{"formula": "FeCo7", "sg": "P-6m2", "case": "(11-20) surface, 4.9 Å film", "xc": "DFT-HSE06", "remark": "doubtful: it includes the strain energy of another functional's geometry", "surface energy per unit area [J/m2]": 1.53}
{"formula": "Nb3O8Ta(001) surface", "sg": "Immm, no. 71", "case": "3.5-Å-thick slab", "xc": "DFT-HSE06", "remark": "doubtful: it includes the strain energy of another functional's geometry", "surface energy per unit area [J/m2]": 1.27}